{"compound": "Cu2MgGeTe3Se", "space_group": "Cm", "method": "HSE06", "mixing enthalpy with respect to I-42m MgCu2GeSe4 and I-42m MgCu2GeTe4 [meV atom⁻¹]": 8.738}
{"compound": "Cu2MgGeTe2Se2", "space_group": "Fmm2", "method": "LDA", "mixing enthalpy with respect to I-42m MgCu2GeSe4 and I-42m MgCu2GeTe4 [meV atom⁻¹]": 16.44}